First-principles data

We ran r2SCAN+rVV10 on C15H18ClNO in P21 and found that its atomic volume is 8.9 Å³/atom. We ran DFT (r2SCAN) on MnCaBaTe3 in Pnma and found that its mean-field transition temperature T_MF is 158 K, its θ_CW is -194 K and its spin wave (SW) bandwidth W_SW is 18 meV.